Calculated properties

Hf2PtNiSi2 (R3m) | r2SCAN+rVV10 | direction-averaged hole mass m_h (harmonic mean): 0.639 mₑ
Pd3Sn(100) (I4/mmm, tetragonal), 8.1 Å slab | HSEsol (remark: doubtful: it includes the strain energy of another functional's geometry) | specific surface energy: 1.55 J m-2
InGaAl2N4 (Amm2, orthorhombic) | B3LYP | calculated maximum bandgap in the neighbourhood of the Fermi energy: 3.353 eV | calculated energy gap between occupied and unoccupied states: 3.353 eV
Ca2NbN3 (C2/c), (001) surface, 10.5 Å film | DFT-LDA | IP: 3.40 eV
Ba4RhO6 (I4/mmm, tetragonal), Sr substitutional on Ba (SrBa) (6-fold site), substituted fraction x = 1/12 | N12 | density of states N(E) averaged over approximately E_F ± 0.4 eV: 0.393 states/eV per atom
Fe5Si(010) (Cmmm, orthorhombic), 5.9 Å slab | HSEsol | calculated band gap E_g: 0.00 eV
In5Al (Cmmm) | HSE06 hybrid DFT (remark: doubtful) | density of states N(E) averaged over approximately E_F ± 0.4 eV: 0.423 states/eV per atom
Ba3TaSn2O9 (P4/mmm, tetragonal), neutral Ba self-interstitial (Ba(i)), 30-atom simulation cell, with respect to the elemental phases | DFT (PBEsol) | formation enthalpy: 9.37 eV
MoPt3Pd3(0001) (P63/m, hexagonal), 6.7 Å slab | r2SCAN meta-GGA | mean nearest-neighbour (NN) spacing: 2.700 Å | slab thickness between the outermost nuclei: 4.643 Å | shortest interatomic contact: 2.597 Å
ZnWN2(11-20) (P63/mmc, hexagonal), 4.3 Å slab | DFT-LDA | electron affinity: 4.36 eV
Hf2Ti2GeSi7 (C2, monoclinic), As substitutional on Ge (AsGe), substituted fraction x = 1/4 | HISS | density of states N(E) averaged over approximately E_F ± 0.4 eV: 0.240 states/eV per atom
Ni4SnSiO8 (F-43m, cubic) | DFT (PBEsol) | m_e*: 0.64 mₑ
Mg4CuIn(100) (C2/c, monoclinic), 7.6 Å slab | r2SCAN+SOC | work function φ: 3.54 eV
Ca10LiIn (P-1, triclinic) | DFT (PBEsol) (remark: doubtful) | density of states N(E) averaged over approximately E_F ± 0.4 eV: 1.107 states/eV per atom
Pd7Au5 (C2/m), (100) surface, 6.4 Å film | GAM (remark: doubtful: the average over energy may be far from the value at the Fermi level itself, and can even change the other way) | density of states N(E) averaged over approximately E_F ± 0.2 eV: 1.290 states/eV per atom
HoBi2O4Cl (P4/mmm, tetragonal), Hf substitutional on Ho (HfHo), substituted fraction x = 1/4 | DFT (PBEsol) | calculated energy gap between occupied and unoccupied states: 0.000 eV
MgNiSi (Pnma, orthorhombic) | r2SCAN meta-GGA | density of states N(E) averaged over approximately E_F ± 0.4 eV: 0.354 states/eV per atom
Ag6GeSO8 (I41/amd, tetragonal), Hg substitutional on Ag (HgAg) (5-fold site), substituted fraction x = 1/12 | r2SCAN meta-GGA | lattice parameter a: 7.015 Å | cell parameter along the c axis: 18.31 Å | average distance from the dopant site to its 2 nearest neighbors: 2.211 Å | per-atom volume change ΔV/V_0: 1.039 %
YRh5SnP2 (P4/mmm, tetragonal), neutral interstitial N atom (N(i)), supercell of 36 atoms | DFT-LDA | density of states N(E) averaged over approximately E_F ± 0.4 eV: 0.432 states/eV per atom
Au2Cu3 (R-3m), (0001) surface, 14.3 Å film | HSE12 | calculated band gap E_g: 0.00 eV
CsHgBrI2(010) (P21/m, monoclinic), 6.7 Å slab | PET-OMAD-S (machine-learned potential) | specific surface energy: 0.04 J m-2
WMo2Se3Te3 (Cm), sheet, 2 layers | r2SCAN+rVV10 | direction-averaged hole mass m_h (harmonic mean): 0.583 mₑ
MgFeCr4O8 (Imm2) | DFT (PBEsol) | lattice parameter a: 5.898 Å | b: 5.920 Å | cell parameter along the c axis: 8.121 Å
Pt5ZnAs (P4/mmm), neutral B interstitial, 28-atom cell | vdW-DF-C09 | density of states N(E) averaged over approximately E_F ± 0.4 eV: 0.280 states/eV per atom